Simulation summary

We ran r²SCAN+U on trigonal V$_{2}$TiO$_{4}$ (P$\bar{3}$m1) and found that its D$_{calc}$ is 4.35 g/cm^3 and its signed distance to the hull of all other phases (positive above) is 111 meV/atom. When FeInO3 (R32) is calculated with r2SCAN, the D$_{calc}$ is 6.37 g/cm^3, the signed distance to the hull of all other phases (positive above) is 77 meV/atom and the cohesive energy E$_{c}$ is 4.81 eV/atom. We ran r2SCAN on triclinic SnRhIn$_{6}$Cu$_{8}$O$_{16}$ (P$\bar{1}$) and found that its D$_{calc}$ is 6.44 g/cm^3, its signed distance to the hull of all other phases (positive above) is 63 meV/atom, its cohesive energy E$_{c}$ is 4.34 eV/atom and its density of states at the Fermi level is 0.03 per eV per atom. When monoclinic WAlLa$_{2}$N$_{5}$ (P2$_{1}$/c) is calculated with r2SCAN, the D$_{calc}$ is 6.75 g/cm^3, the signed distance to the hull of all other phases (positive above) is 123 meV/atom and the cohesive energy E$_{c}$ is 6.15 eV/atom. When monoclinic AuTiP (Pm) (spin polarisation off) is calculated with r²SCAN+rVV10, the D$_{calc}$ is 9.31 g/cm^3, the cohesive energy E$_{c}$ is 4.89 eV/atom and the density of states at the Fermi level is 0.386 per eV per atom. When orthorhombic LuRbSb$_{2}$O$_{7}$ (Imma) is calculated with r2SCAN, the D$_{calc}$ is 7.00 g/cm^3, the signed distance to the hull of all other phases (positive above) is 64 meV/atom and the cohesive energy E$_{c}$ is 4.88 eV/atom. When MgTi3B (Pm-3m) is calculated with r2SCAN, the D$_{calc}$ is 3.59 g/cm^3, the cohesive energy E$_{c}$ is 4.54 eV/atom and the density of states at the Fermi level is 0.512 per eV per atom. We ran r2SCAN on triclinic ZrAlLaO$_{5}$ (P$\bar{1}$) and found that its D$_{calc}$ is 5.13 g/cm^3, its signed distance to the hull of all other phases (positive above) is 54 meV/atom and its cohesive energy E$_{c}$ is 7.04 eV/atom. When orthorhombic Ir$_{2}$Co$_{3}$Fe$_{3}$ (Amm2) is calculated with r2SCAN, the D$_{calc}$ is 12.11 g/cm^3, the signed distance to the hull of all other phases (positive above) is 69 meV/atom, the cohesive energy E$_{c}$ is 5.40 eV/atom and the density of states at the Fermi level is 0.61 per eV per atom. When Ba4MnFeWSbO12 (P42mc) is calculated with r2SCAN, the D$_{calc}$ is 6.97 g/cm^3, the signed distance to the hull of all other phases (positive above) is 51 meV/atom and the cohesive energy E$_{c}$ is 5.56 eV/atom. We ran r²SCAN+rVV10 on hexagonal Rb$_{3}$SeS$_{2}$ (P$\bar{6}$2m) and found that its D$_{calc}$ is 3.13 g/cm^3, its signed distance to the hull of all other phases (positive above) is 11 meV/atom and its cohesive energy E$_{c}$ is 2.99 eV/atom. When IrTeF7 (Cmmm) is calculated with r²SCAN+rVV10, the D$_{calc}$ is 5.54 g/cm^3, the signed distance to the hull of all other phases (positive above) is 282 meV/atom and the cohesive energy E$_{c}$ is 3.49 eV/atom. We ran r²SCAN+rVV10 on monoclinic GeV$_{2}$Se$_{5}$ (Pm) and found that its D$_{calc}$ is 5.27 g/cm^3, its signed distance to the hull of all other phases (positive above) is 82 meV/atom, its cohesive energy E$_{c}$ is 4.09 eV/atom and its density of states at the Fermi level is 0.23 per eV per atom. When hexagonal WTiC$_{2}$ (P6$_{3}$/mmc) is calculated with r2SCAN, the D$_{calc}$ is 10.44 g/cm^3, the signed distance to the hull of all other phases (positive above) is -4 meV/atom, the cohesive energy E$_{c}$ is 7.58 eV/atom and the density of states at the Fermi level is 0.11 per eV per atom. We ran r²SCAN+U on rhombohedral NiGeO$_{3}$ (R$\bar{3}$) and found that its D$_{calc}$ is 6.18 g/cm^3. We ran r²SCAN+rVV10 on trigonal Cr$_{2}$Ni$_{2}$Se$_{5}$ (P3) and found that its D$_{calc}$ is 6.26 g/cm^3, its signed distance to the hull of all other phases (positive above) is 14 meV/atom, its cohesive energy E$_{c}$ is 4.03 eV/atom and its density of states at the Fermi level is 0.17 per eV per atom.